Simulation summary

When LaBr4O2(ClO2) (space group P-1) is calculated with r2SCAN meta-GGA, the electronic permittivity is 4.31. When Ca3B2N4 (space group R-3m) is calculated with r2SCAN meta-GGA, the electronic permittivity is 3.97, the lowest optical vibration is 81 cm⁻¹, the highest vibration at Γ, with the longitudinal shift is 1821 cm⁻¹ and the polar coupling factor 1/ε∞ − 1/ε0 is 0.187. When MgLiF3 (space group R-3, no. 148) is calculated with GGA-PBEsol, the electronic permittivity is 2.02, the lowest optical vibration at Γ is 150 cm⁻¹, the highest vibration at Γ, with the longitudinal shift is 628 cm⁻¹ and the polar coupling factor 1/ε∞ − 1/ε0 is 0.364. We ran r2SCAN meta-GGA on lanthanum oxyselenide (La2O2Se) (space group P-3m1, no. 164) and found that its electronic permittivity is 5.16, its lowest optical vibration is 102 cm⁻¹ and its top vibration frequency is 524 cm⁻¹. When ScK3Cl6 (space group P21/c, no. 14) is calculated with r2SCAN meta-GGA, the electronic permittivity is 2.70. When PbYCuS3 (space group Cmcm) is calculated with r2SCAN meta-GGA, the electronic permittivity is 8.72. We ran r2SCAN meta-GGA on cubic sodium thiophosphate and found that its electronic permittivity is 3.91, its lowest optical vibration at Γ is 73 cm⁻¹, its highest vibration at Γ, with the longitudinal shift is 557 cm⁻¹ and its mean frequency of the polar vibrations is 83 cm⁻¹. When RbReO4 (space group I41/amd) is calculated with r2SCAN meta-GGA, the electronic permittivity is 2.29, the lowest optical vibration at Γ is 21 cm⁻¹ and the highest vibration at Γ, with the longitudinal shift is 1006 cm⁻¹.